Simulation summary

crystal	symmetry	functional	⟨d⟩ from the Ru site to its 4 NNs [Å]
C4H3RuO4P	Cc	HSE06+D3	1.916
TaNb3Ru2Si4	Cm	r²SCAN	2.332